Simulation summary

Mn3Al5 (space group I4/mmm), (114) surface / DFT (r2SCAN) / work function: 4.46 eV
BaLa₂PtO₅ (space group P4/mbm, #127) / GW (G₀W₀@HSE06) / calculated band gap: 4.25 eV
Co3In2Ge2 (space group Immm) / DFT (r2SCAN) / volume: 15.1 Å³ per atom
Ga₂SiTe (space group I4̄2d, #122) / DFT (r2SCAN) / formation energy: -0.20 eV per atom
LaRuSi₃ (space group I4mm, #107) / DFT (r2SCAN) / formation energy: -0.73 eV per atom
alpha-K₂AgF₄ / DFT (r2SCAN) (remark: the magnetic order is undecided) / largest atomic moment: 0.57 μB / magnetisation: 0.09 T / lead of parallel spins over the best other order: 0.0 meV per magnetic atom
kesterite-type Cu₂ZnSnS₄ / HSE06+D3 / calculated least direct gap: 1.54 eV / calculated band gap with spin-orbit coupling: 1.54 eV / density: 4.71 g/cm³ / energy above competing phases: -19 meV/atom; vs measured: density 4.56 g/cm³ (kesterite)
ZnBeTe2 (space group P-4m2) / G₀W₀@r2SCAN, before the exciton / calculated band gap by G0W0, before the exciton: 2.99 eV
MnPd₇ (space group Fm3̄m, #225), double counting: fixed, kelvin: 600 / r2SCAN+DMFT at 600 K with a fixed double counting, paramagnetic / paramagnet's gap by DMFT: 0.0 eV / paramagnet's largest lasting local moment along one axis by DMFT: 4.24 μB / largest instantaneous local moment along one axis by DMFT: 4.31 μB
Ni₅GaP (space group P4/mmm, #123) / DFT (r2SCAN) / shear modulus: 100 GPa / Young's modulus: 257 GPa
ZrNb₂O₆ (space group P4₂/mnm, #136), non-spin-polarized / DFT (r2SCAN) / density: 5.64 g/cm³ / cohesive energy: 6.98 eV/atom
AgGaGeS₄ (space group I4̄, #82), non-spin-polarized / DFT (r2SCAN) / density: 3.95 g/cm³ / cohesive energy: 3.59 eV/atom; vs measured: AgGaGeS4 (orthorhombic, Fdd2): density 3.9726 g/cm³ (X-ray density)
Fe3Ir4 (space group C2/m) / DFT (r2SCAN) / shear modulus: 136 GPa / Young's modulus: 347 GPa
Sc₂Ti₂O₇ (space group C2/m, #12) / AFQMC on cohesion (with the RPA's size correction) / cohesive energy by AFQMC: 6.826 eV per atom / share of the cohesive energy that comes from correlation: 36 %
A15 V₃Ni / DFT (LDA) / repulsion by spin fluctuations μₛ: 0.44
ScAlO₃ perovskite (space group Pnma, #62) / diffusion Monte Carlo on cohesion (with LDA's fixed nodes, against r2SCAN) / correction by diffusion Monte Carlo to the cohesive energy: -0.10 eV per atom